Simulation summary

clean GaN(101̄0) surface under +3.0% in-plane strain, neutral Mg atom on Ga's site, 1.40 nm² surface cell
functional: r²SCAN+rVV10
remark: a carrier lies partly on the slab's underside; its electronic state is in doubt
average Mg–host bond length for Mg in the sixth atomic layer: 2.07 Å

bare AlN(101̄0), reaction Mg (adatom) + Al (top layer) → Mg (top layer) + Al (adatom) (incorporation of an adatom), 1.23 nm² surface cell
functional: r²SCAN+rVV10
average Mg-surface bond length for an adsorbed Mg atom: 2.20 Å
d_avg(Mg–host) for the bonds of top-layer Mg: 2.00 Å